* the first intermediate in the aqueous cleavage of the Ti-N bond of Ti(OOH)(OH)2-NHTi(OH)3 (a cluster model of titanium nitride in peroxide) by HF2⁻, 3 further explicit waters, etchant at 1 mol/L, a path on which the metal first binds the new group; at this point: with the bond whole and a new group other than water on the metal: B3LYP-D4/C-PCM r(Ti–N_leaving) 2.159 Å, internuclear separation R(Ti–F) of the new bond 1.900 Å, angle θ between the newly formed bond and the bond to the leaving group (LG) 140 deg
* second intermediate in the aqueous cleavage of the Ti-N bond of Ti(OH)3-NHTi(OH)3 (a cluster model of the oxidised surface of a nitride of Ti) by two HF, 3 further explicit waters, etchant at 1 mol/L, its parts already together, a path on which the metal first binds the new group; at this point: with the bond whole and a new group other than water on the metal: B3LYP-D4/C-PCM r(Ti–N_leaving) 2.150 Å